Calculated properties

At the r2SCAN level, ScPtZn (space group Cmcm, no. 63) (r2SCAN-optimized geometry with lattice parameters a < c < b) shows a ballistic conductance per area (across the (001) plane) of 0.556 ×10¹⁵ S/m², a ballistic conductance per area (across the (100) plane) of 0.667 ×10¹⁵ S/m², a ballistic conductance per area (across the (010) plane) of 0.441 ×10¹⁵ S/m², a ballistic conductance per area (across the (110) plane) of 0.645 ×10¹⁵ S/m², a ballistic conductance per area (across the (101) plane) of 0.620 ×10¹⁵ S/m² and a ballistic conductance per area (across the (011) plane) of 0.514 ×10¹⁵ S/m².
According to harmonic transition-state theory on rev-vdW-DF2, the Langmuir–Hinshelwood step cyclo[C(CHCH)CHCHCHCHCH](a) + O(a) → cyclo[C(CHCH)CCHCHCHCH](a) + OH(a) over Mo(321) (remark: this method missed its lab check on barriers; the barrier may be too low, as DFT didn't follow the whole path) has a log10 of the backward rate constant in s⁻¹ (300 °C, per site at unit coverages) of 5.9.
At the harmonic transition-state theory on rev-vdW-DF2 level, the bond scission of adsorbed CH3N(C)CH3 that gives CH3N(C)CH2* and H* on cobalt (0001) (remark: this method missed its lab check on barriers) shows a log10 of the forward rate constant in s⁻¹ (200 °C) of 0.6, a log10 of the forward rate constant in s⁻¹ (300 °C) of 2.6, a log10 of the forward rate constant in s⁻¹ (400 °C) of 4.0 and a log10 of the backward rate constant in s⁻¹ (300 °C, per site at unit coverages) of 7.0.
According to HISS, a Ga dangling bond (backed by three N) near the interface of Al2SiO5 on GaN(0001) (0.9 Å into the GaN from interface 1, the Ga face, (0001), of GaN against Al2SiO5, total charge 0, reaction: Ga• + H2 → Ga-H + H) (remark: one path at one site in one model; the released atom ends up bonded, not free; not checked against measurements) has an energy of the initial state relative to the neutral dangling bond alone and H2 in the gas of 1.04 eV, an energy of the transition state relative to the neutral dangling bond alone and H2 in the gas of 1.65 eV and a reaction energy from separated reactants to separated products of 1.27 eV.
At the PBE0-D3(BJ)//ωB97X-D3(BJ) level, the gas-phase dissociative electron attachment e⁻ + GaMe2(NH2) → GaMe(NH2) + CH3⁻ (remark: not checked against measurements) shows a thermochemical threshold energy at 0 K of 3.25 eV.
At the rev-vdW-DF2 level, Al(CH3)Cl2 adsorbed on the Al/Co-terminated CoAl(110) surface (remark: some starts fell apart, so it may be short-lived) shows a zero-point energy change on adsorption of 0 eV, a net Bader charge on the adsorbate of -0.12 e, a work function change on adsorption (one adsorbate per 0.91 nm²) of 0.25 eV and a highest harmonic wavenumber of the adsorbate of 3009 cm-1.
According to r2SCAN on r2SCAN+rVV10 geometries, a surface Si atom (bonded to 3 Si, and to N of the adsorbate; 0.3 Å below the adsorbate-free surface's top heavy atom) beside reacted SiH(NMe2)3 (split into C4H13N2Si (on Si) and C2H6N (on Si)) on bare Si(100) in the p(2×2) buckled-dimer reconstruction (areal coverage of 0.85 per square nanometer) (remark: other products may be lower) has a Bader charge of Si (ground state) of 0.83 e and a Bader charge of Si (with the core hole, counting its charge) of -0.28 e.
At the transition-state theory on rev-vdW-DF2//r2SCAN+rVV10 level, the reaction Si3H8(g) + H* → Si2H5* + SiH4(g) (exchange with a surface group; the molecule's Si atom gives one of its own H atoms to the leaving group, and takes the surface's) at a surface Ge atom next to Si on H-covered Si(001)-2×1 (2.36 nm² cell) (remark: not checked against measurements) shows a log10 of the rate of crossing the barrier in s⁻¹ (from the gas at 1 Torr, per free site, 400 °C) of -8.5, a log10 of the rate of crossing the barrier in s⁻¹ (from the gas at 1 Torr, per free site, 600 °C) of -6.2, a log10 of the rate of crossing the barrier in s⁻¹ (from the gas at 1 Torr, per free site, 800 °C) of -4.7, a log10 of the rate of crossing the barrier in s⁻¹ (from the gas at 1 Torr, per free site, 1000 °C) of -3.6, a log10 of the rate constant of crossing the barrier in s⁻¹ (from the adsorbed state, 400 °C) of 0.5 and a log10 of the rate constant of crossing the barrier in s⁻¹ (from the adsorbed state, 600 °C) of 3.4.
According to LC-ωPBE-D3(BJ)/SMD//B3LYP-D4 with no outer waters, the aqueous conversion of [LaF(OH)(H2O)6]⁺ (distorted dodecahedral, singlet) to [LaF(OH)(H2O)4]⁺ (octahedral, singlet) (reaction balanced with liquid water) (remark: not checked against measurements) has a standard Gibbs energy change at 25 °C of -19.6 kJ/mol.
At the PBE0-D3(BJ)//ωB97X-D3(BJ) level, the gas-phase dissociative electron attachment e⁻ + GaClI → GaI⁻ + Cl (remark: not checked against measurements) shows a thermochemical threshold energy at 0 K of 1.72 eV.
At the ωB97M-V//ωB97X-D3(BJ) level, the gas-phase dissociative electron attachment e⁻ + Pd(OAc) → Pd + OAc⁻ (remark: not checked against measurements) shows a thermochemical threshold energy at 0 K of -0.43 eV.
At the r2SCAN + transition-state theory level, O vacancy in amorphous In–Ga–Zn–O with a cation ratio In:Ga:Zn of 5:1:3 (mean over samples) (remark: a learned potential made the glass; not checked against measurements) shows a log10 of the defect's diffusivity in cm²/s (charge +2, at 100 °C) of -19.7, a log10 of the defect's diffusivity in cm²/s (charge +2, at 200 °C) of -15.9, a log10 of the defect's diffusivity in cm²/s (charge +2, at 300 °C) of -13.4 and a log10 of the defect's diffusivity in cm²/s (charge +2, at 400 °C) of -11.7.